Simulation summary

When the (11-20) surface of PdNi in R-3m (8.0 Å film) is calculated with SevenNet-0 (machine-learned potential), the surface formation energy is 1.60 J m-2. We ran PET-OMat-S (machine-learned potential) on epsilon-lutetium sesquisulfide(0001) (9.0 Å film) and found that its surface formation energy is 0.23 J m-2. We ran r²SCAN on FeB-type hafnium monosilicide(100) (3.4 Å film) and found that its surface formation energy is 2.56 J m-2. We ran MACE-MPA-0 (machine-learned potential) on the (110) surface of ThSiO4 in I41/amd (7.6 Å film) and found that its surface formation energy is 1.11 J m-2.